Co2NiSi6 (I4/mmm), (100) surface, 3.8 Å film | PBE | average nearest-neighbor distance: 2.295 Å | slab thickness d between the centres of the outermost atoms: 2.085 Å | minimum distance between any two atoms: 2.276 Å
HgNa, (001) film, ~8 Å thick, outermost Hg replaced by Pb | PBE | average nearest-neighbor distance: 3.119 Å | thickness between the outermost atoms: 6.067 Å | nearest-neighbor distance between a substituted site and the rest of the film: 3.131 Å
ZrTiC2 (Pmmn), (010) surface, 4.6 Å film | PBE | average nearest-neighbor distance: 2.141 Å | slab thickness d between the centres of the outermost atoms: 2.288 Å | minimum distance between any two atoms: 2.059 Å
(010)-oriented Ta2AsP surface (Imm2, #44), 6.8-Å-thick slab | PBEsol | average nearest-neighbor distance: 2.503 Å | slab thickness d between the centres of the outermost atoms: 5.615 Å | minimum distance between any two atoms: 2.467 Å
(100)-oriented Sn2Au surface (Pbca, #61), 10.4-Å-thick slab | PBEsol | average nearest-neighbor distance: 2.779 Å | slab thickness d between the centres of the outermost atoms: 8.877 Å | minimum distance between any two atoms: 2.744 Å
In2NP (R3m), (11-20) surface, 7.6 Å film | PBEsol | average nearest-neighbor distance: 2.215 Å | slab thickness d between the centres of the outermost atoms: 6.877 Å | minimum distance between any two atoms: 2.082 Å
Cd4SSeTe2 (Cm), (010) surface, 8.8 Å film | PBEsol | average nearest-neighbor distance: 2.593 Å | slab thickness d between the centres of the outermost atoms: 7.529 Å | minimum distance between any two atoms: 2.470 Å
(100)-oriented FeNaAs surface (P4/nmm, #129), 7.7-Å-thick slab | PBEsol (remark: doubtful) | average nearest-neighbor distance: 2.457 Å | slab thickness d between the centres of the outermost atoms: 6.819 Å | minimum distance between any two atoms: 2.240 Å
Ga2TeSe (R3m, #160), sheet, number of layers: 3 | PBE+D3(BJ) | average nearest-neighbor distance: 2.512 Å | thickness between the outermost atoms: 21.11 Å | avg. interlayer spacing: 8.111 Å
(010)-oriented FeSb2 surface (Pnnm, #58), 16.3-Å-thick slab | PBE | average nearest-neighbor distance: 2.566 Å | slab thickness d between the centres of the outermost atoms: 15.09 Å | minimum distance between any two atoms: 2.547 Å
BiSbSTe2 (R3m, #160), sheet, number of layers: 3 | PBE+D3(BJ) | average nearest-neighbor distance: 2.963 Å | thickness between the outermost atoms: 26.41 Å | avg. interlayer spacing: 9.735 Å
NbSTe (R3m, #160), sheet, number of layers: 2 | PBE+D3(BJ) | average nearest-neighbor distance: 2.573 Å | thickness between the outermost atoms: 9.759 Å | avg. interlayer spacing: 6.374 Å
W3MoTe8, sheet | PBEsol | average nearest-neighbor distance: 2.708 Å | thickness between the outermost atoms: 3.617 Å | unit-cell parameter a: 6.990 Å | mean nearest-neighbour (NN) distance of molybdenum for a coordination number of 6: 2.706 Å | mean nearest-neighbour (NN) distance of tungsten for a coordination number of 6: 2.711 Å
(110)-oriented NiRuSi2 surface (P4/mmm, #123), 6.2-Å-thick slab | PBEsol | average nearest-neighbor distance: 2.421 Å | slab thickness d between the centres of the outermost atoms: 4.232 Å | minimum distance between any two atoms: 2.367 Å
(111)-oriented Ga3Lu surface (Pm-3m, #221), 12.2-Å-thick slab | PBE | average nearest-neighbor distance: 2.906 Å | slab thickness d between the centres of the outermost atoms: 10.04 Å | minimum distance between any two atoms: 2.834 Å
Rb2NiTe2 (Immm), (010) surface, 12.3 Å film | PBE | average nearest-neighbor distance: 2.970 Å | slab thickness d between the centres of the outermost atoms: 11.24 Å | minimum distance between any two atoms: 2.566 Å